Ca4GdSe5 (I4/m, No. 87) (temperature: 300, mass of: Gd, mass: 40.1) was studied in Boltzmann equation in r2SCAN, with Gd's mass set to 40.1 (remark: without scattering by electrons or spins; metallic, and in good metals electrons carry most of the heat; the lattice part leaves out scattering by electrons, so may be too high), where its phonon thermal conductivity along the b axis at T = 300 K from r²SCAN Boltzmann transport calculations with the mass of one atomic species modified equals 15.83 W/(m·K) and its lattice thermal conductivity along the c axis at 300 K (BTE, r2SCAN, one element's mass modified) equals 17.61 W/(m·K).
CaAs2P (P-1, No. 2) (temperature: 300, mass of: P, mass: 74.9) was studied in Boltzmann equation in r2SCAN+rVV10, with P's mass set to 74.9 (remark: without scattering by electrons), where its phonon thermal conductivity along the b axis at T = 300 K from r²SCAN Boltzmann transport calculations with the mass of one atomic species modified equals 3.25 W/(m·K) and its lattice thermal conductivity along the c axis at 300 K (BTE, r2SCAN, one element's mass modified) equals 4.36 W/(m·K).
Within Boltzmann equation in r2SCAN, with Hg's mass set to 89.2, CuHgInTe3 (C222_1, No. 20) (temperature: 300, mass of: Hg, mass: 89.2) (remark: without scattering by electrons) is found to have a phonon thermal conductivity along the b axis at T = 300 K from r²SCAN Boltzmann transport calculations with the mass of one atomic species modified of 2.72 W/(m·K) and a lattice thermal conductivity along the c axis at 300 K (BTE, r2SCAN, one element's mass modified) of 2.81 W/(m·K).
Fe2SnS4 (Pnma, No. 62) (temperature: 300, grain: 50, mass of: Sn, mass: 28.1) was studied in Boltzmann equation in r2SCAN, with Sn's mass set to 28.1 (remark: without scattering by spins), where its phonon thermal conductivity along the b axis at T = 300 K from r²SCAN Boltzmann transport calculations with the mass of one atomic species modified equals 0.97 W/(m·K), its lattice thermal conductivity along the c axis at 300 K (BTE, r2SCAN, one element's mass modified) equals 1.16 W/(m·K) and its mean LTC at 300 K and 50 nm grain size from BTE calculations with the r2SCAN meta-GGA after changing one element's atomic mass equals 0.84 W/(m·K).
Gd3FeO6 (Cmc2_1, No. 36) (temperature: 300, mass of: Gd, mass: 89.0) was studied in Boltzmann equation in r2SCAN, with Gd's mass set to 89 (remark: without scattering by spins), where its phonon thermal conductivity along the b axis at T = 300 K from r²SCAN Boltzmann transport calculations with the mass of one atomic species modified equals 3.81 W/(m·K) and its lattice thermal conductivity along the c axis at 300 K (BTE, r2SCAN, one element's mass modified) equals 6.27 W/(m·K).
Within Boltzmann equation in r2SCAN, with Ag's mass set to 40, Y2AgTe (R-3m, No. 166) (temperature: 300, mass of: Ag, mass: 40.0) (remark: without scattering by electrons; metallic, and in good metals electrons carry most of the heat; the lattice part leaves out scattering by electrons, so may be too high) is found to have a phonon thermal conductivity along the b axis at T = 300 K from r²SCAN Boltzmann transport calculations with the mass of one atomic species modified of 3.73 W/(m·K) and a lattice thermal conductivity along the c axis at 300 K (BTE, r2SCAN, one element's mass modified) of 4.43 W/(m·K).
Hf2GaC (P6_3/mmc, No. 194) (temperature: 300, mass of: Ga, mass: 7.0) was studied in Boltzmann equation in r2SCAN+rVV10, with Ga's mass set to 7 (remark: without scattering by electrons; metallic, and in good metals electrons carry most of the heat; the lattice part leaves out scattering by electrons, so may be too high), where its phonon thermal conductivity along the b axis at T = 300 K from r²SCAN Boltzmann transport calculations with the mass of one atomic species modified equals 41.87 W/(m·K) and its lattice thermal conductivity along the c axis at 300 K (BTE, r2SCAN, one element's mass modified) equals 19.29 W/(m·K).
Gd5Y3O12 (I212121) (temperature: 300, mass of: Y, mass: 157.2) was studied in Boltzmann equation in r2SCAN, with Y's mass set to 157.2 (remark: without scattering by spins), where its phonon thermal conductivity along the b axis at T = 300 K from r²SCAN Boltzmann transport calculations with the mass of one atomic species modified equals 10.92 W/(m·K) and its lattice thermal conductivity along the c axis at 300 K (BTE, r2SCAN, one element's mass modified) equals 10.81 W/(m·K).
Within Boltzmann equation in r2SCAN, with Li's mass set to 1, Li2MnV(PO4)2 (P21/m) (temperature: 300, mass of: Li, mass: 1.0) (remark: without scattering by spins) is found to have a phonon thermal conductivity along the b axis at T = 300 K from r²SCAN Boltzmann transport calculations with the mass of one atomic species modified of 5.28 W/(m·K) and a lattice thermal conductivity along the c axis at 300 K (BTE, r2SCAN, one element's mass modified) of 3.85 W/(m·K).
Within Boltzmann equation in r2SCAN, with Ta's mass set to 45, Mg2NiTa2O8 (C2/m) (temperature: 300, grain: 50, mass of: Ta, mass: 45.0) (remark: without scattering by spins) is found to have a phonon thermal conductivity along the b axis at T = 300 K from r²SCAN Boltzmann transport calculations with the mass of one atomic species modified of 14.18 W/(m·K), a lattice thermal conductivity along the c axis at 300 K (BTE, r2SCAN, one element's mass modified) of 8.92 W/(m·K) and a mean LTC at 300 K and 50 nm grain size from BTE calculations with the r2SCAN meta-GGA after changing one element's atomic mass of 6.10 W/(m·K).
CoPt3O6 (Cmmm, No. 65) (temperature: 300, mass of: O, mass: 64.0) was studied in Boltzmann equation in r2SCAN, with O's mass set to 64 (remark: without scattering by spins), where its phonon thermal conductivity along the b axis at T = 300 K from r²SCAN Boltzmann transport calculations with the mass of one atomic species modified equals 12.22 W/(m·K) and its lattice thermal conductivity along the c axis at 300 K (BTE, r2SCAN, one element's mass modified) equals 22.27 W/(m·K).
Within Boltzmann equation in r2SCAN, with Te's mass set to 74.9, Gd3As2Te (C2/m) (temperature: 300, mass of: Te, mass: 74.9) (remark: without scattering by electrons or spins; metallic, and in good metals electrons carry most of the heat; the lattice part leaves out scattering by electrons, so may be too high) is found to have a phonon thermal conductivity along the b axis at T = 300 K from r²SCAN Boltzmann transport calculations with the mass of one atomic species modified of 8.56 W/(m·K) and a lattice thermal conductivity along the c axis at 300 K (BTE, r2SCAN, one element's mass modified) of 9.36 W/(m·K).